DFT results

Compound, Space group, Case, Functional, Remark, Result, experimental value
Zn2WO4, C2/c, "In substituting for Zn, 1 in 8", HSE, -, energy of substitution 1.00 eV, -
Ti₂Ni₉Zn, P4/mmm, "neutral zinc vacancy (VZn), 48-atom cell, from the pure elements", GGA-PBEsol, -, formation enthalpy 2.67 eV, -
Cd₅S₃Se₂, Cm, "(0 1 0)-oriented surface, 8.4 Å film", r²SCAN, -, E_vac − E_CBM 4.19 eV, -
Mg2Zn3Ga4, Fmmm, -, GGA-PBEsol, -, density of states N(E) averaged over approximately E_F ± 0.2 eV 0.348 states/eV per atom, -
Cs₄Mg₂SnSi, Amm2, -, r²SCAN, -, hole conductivity effective mass (directional harmonic mean) 0.939 mₑ; shear modulus (VRH average) 5.25 GPa; Young's modulus E in the Hill approximation 13.79 GPa; mixing enthalpy with respect to Cmcm Cs₂MgSi and Cmcm Cs₂MgSn 0.181 meV atom⁻¹; Poisson's ratio ν_H in the Hill approximation 0.313; polycrystalline P-wave velocity 2.406 km/s, -
Rh2PdSb, I4/mmm, "Pt substituting for Rh, 1 in 16", r2SCAN+rVV10, -, energy of substitution 0.04 eV, -
La₄Ir₃Cu, Pmm2, "neutral lanthanum antisite on the iridium site (LaIr) (site 1 of 3), 32-atom cell", GGA-PBEsol, -, density of states N(E) averaged over approximately E_F ± 0.4 eV 0.687 states/eV per atom, -
HfZrCSb, P6₃mc, "neutral antimony antisite on the hafnium site (SbHf), 32-atom cell", GGA-PBEsol, -, density of states N(E) averaged over approximately E_F ± 0.4 eV 0.459 states/eV per atom, -
AgCu₂Al₂, P4/mbm, "neutral aluminum antisite on the silver site (AlAg), 40-atom cell", vdW-DF2, -, density of states N(E) averaged over approximately E_F ± 0.4 eV 0.295 states/eV per atom, -
Fr2RbNbTe4, I-42m, -, PET-MAD-S 1.6 (machine-learned potential), -, min. optical phonon freq. at Γ (imag. as negative) 21.66 cm⁻¹, -
Cu2CdSiSe4, Pmn21, -, r2SCAN0, -, computed largest gap near E_F 2.488 eV; computed E_gap (HOMO-LUMO) 2.488 eV, -
Cu₃AsS₄, P4̄3m, "substitutional aluminum impurity at the arsenic site (AlAs), 1 in 4", r²SCAN, -, density of states N(E) averaged over approximately E_F ± 0.4 eV 0.423 states/eV per atom, -
strontium scandate, Cmcm, "substitutional potassium impurity at the strontium site (KSr), 1 in 6", r²SCAN, -, unit-cell edge length a 3.163 Å; length of lattice vector b 10.46 Å; c lattice constant 10.70 Å; average bond length at the dopant site (6 nearest neighbors) 2.613 Å; relative variation of the volume per atom 0.554 %, -
NaSr₃RuO₆, R3̄c, "substitutional iron impurity at the ruthenium site (FeRu), 1 in 4", HSE, not the ground state, computed largest gap near E_F 2.614 eV; computed E_gap (HOMO-LUMO) 2.614 eV; total spin moment m_s of the cell 12 Bohr magnetons; largest single-site spin moment (m_max) 2.901 Bohr magnetons, -
YNiP2, I-4m2, "(100) surface, 3.8 Å film", r²SCAN, -, work function Φ 3.97 eV, -
Mg₄Hf₄SbAs₃, Amm2, -, GGA-PBEsol, -, "polycrystalline P-wave velocity 4.228 km/s; speed of sound (shear waves, polycrystal) 2.338 km/s; Debye characteristic temperature from elastic data 283.8 K", -
MgV₂O₄, I4₁/amd, "substitutional gold impurity at the vanadium site (Au_V), 1 in 8", GGA-PBEsol, -, density of states N(E) averaged over approximately E_F ± 0.4 eV 0.566 states/eV per atom; spin polarization near the Fermi level -4.22 %; total spin moment m_s of the cell 0.391 Bohr magnetons; largest single-site spin moment (m_max) 1.292 Bohr magnetons, -
MgCoZn₁₂, C2/m, "(1 0 0)-oriented surface, 10.4 Å film", HISS, -, density of states N(E) averaged over approximately E_F ± 0.2 eV 0.219 states/eV per atom, -
CrMnO₂F₂, Cmmm, -, HSEsol, -, largest single-site spin moment (m_max) 3.489 Bohr magnetons, -
InGa₇Sb₈, Pmm2, "neutral indium antisite on the gallium site (InGa) (site 3 of 5), 32-atom cell", GGA-PBEsol, -, average displacement of first-nearest-neighbor atoms away from the defect site 0.122 Å; displacement d_max of the most displaced host atom 0.126 Å, -
BaIr₈P₄, I4/m, "(1 1 0)-oriented surface, 7.3 Å film", r2SCAN+SOC, doubtful: it includes the strain energy of another functional's geometry, surface energy per unit area 1.87 J/m2, -
scandium sesquitelluride, Immm, "neutral fluorine interstitial (Fᵢ), 45-atom cell, Te-rich", GGA-PBEsol, doubtful, formation enthalpy -2.71 eV, -
Sr₂Ni₄Ga₃Sn, C222, -, HSE, -, density of states N(E) averaged over approximately E_F ± 0.4 eV 0.417 states/eV per atom, -
Sr3Al2O6, I4/mmm, -, PBEsol+D3(BJ), doubtful: it includes the strain energy of another functional's geometry, formation enthalpy -3.11 eV/atom, Sr3Al2O6 (Pa-3): formation enthalpy = -844.79 kcal/mol (298 K)